Simulation summary

crystal; method; remark; result
Si/Si0.375Ge0.59375Sn0.03125 on Si0.875Ge0.125(001); HSE06+SOC; -; "band offset CBM(Si0.375Ge0.59375Sn0.03125) − CBM(Si) 0.283 eV; band offset VBM(Si) − VBM(Si0.375Ge0.59375Sn0.03125) -0.683 eV; calculated band gap of Si 1.047 eV; calculated band gap of Si0.375Ge0.59375Sn0.03125 0.647 eV"
β-Al1.25In0.5Ga0.25O3/β-Al0.75Ga1.25O3 on β-Al0.75Ga1.25O3(001); a dielectric-dependent hybrid+SOC; -; "band offset CBM(β-Al0.75Ga1.25O3) − CBM(β-Al1.25In0.5Ga0.25O3) 0.251 eV; calculated band gap of β-Al1.25In0.5Ga0.25O3 5.601 eV; calculated band gap of β-Al0.75Ga1.25O3 5.937 eV"
KTa0.5Sb0.5O3/YLuO3 on KTa0.5Sb0.5O3(001); a dielectric-dependent hybrid+SOC; this method failed a lab check: barrier for electrons; band offset CBM(YLuO3) − CBM(KTa0.5Sb0.5O3) 1.955 eV
interface of In0.1875Ga0.8125P0.8125Sb0.1875 with HgZnS (Hg fraction 0.375), (110) orientation, at the in-plane lattice constant of Ge; HSE06+SOC; this method failed a lab check: barrier for electrons; band offset CBM(Hg0.375Zn0.625S) − CBM(In0.1875Ga0.8125P0.8125Sb0.1875) -0.812 eV
interface of ZnMgSe (Zn fraction 0.1875) with Hg0.6875Zn0.125Cd0.1875S, (001) orientation, at the in-plane lattice constant of InP; HSE06+SOC; -; "band offset CBM(Hg0.6875Zn0.125Cd0.1875S) − CBM(Zn0.1875Mg0.8125Se) -1.760 eV; band offset VBM(Zn0.1875Mg0.8125Se) − VBM(Hg0.6875Zn0.125Cd0.1875S) -0.571 eV; calculated band gap of Zn0.1875Mg0.8125Se 3.220 eV; calculated band gap of Hg0.6875Zn0.125Cd0.1875S 0.889 eV"
In0.6875Al0.3125As/In0.5625Al0.4375As on InP(001); HSE06+SOC; -; "band offset CBM(In0.5625Al0.4375As) − CBM(In0.6875Al0.3125As) 0.179 eV; band offset VBM(In0.6875Al0.3125As) − VBM(In0.5625Al0.4375As) 0.111 eV; calculated band gap of In0.6875Al0.3125As 1.003 eV; calculated band gap of In0.5625Al0.4375As 1.293 eV"
MgS0.375Se0.625/MgS0.3125Se0.4375Te0.25 on InP(110); HSE06+SOC; -; "band offset CBM(MgS0.3125Se0.4375Te0.25) − CBM(MgS0.375Se0.625) 0.097 eV; band offset VBM(MgS0.375Se0.625) − VBM(MgS0.3125Se0.4375Te0.25) -0.801 eV; calculated band gap of MgS0.375Se0.625 3.640 eV; calculated band gap of MgS0.3125Se0.4375Te0.25 2.936 eV"
interface of In0.625Al0.375As0.25P0.75 with InGaP (In fraction 0.6875), (001) orientation, at the in-plane lattice constant of In0.8125Al0.1875P; HSE06+SOC; -; "band offset CBM(In0.6875Ga0.3125P) − CBM(In0.625Al0.375As0.25P0.75) -0.289 eV; band offset VBM(In0.625Al0.375As0.25P0.75) − VBM(In0.6875Ga0.3125P) -0.089 eV; calculated band gap of In0.625Al0.375As0.25P0.75 1.885 eV; calculated band gap of In0.6875Ga0.3125P 1.507 eV"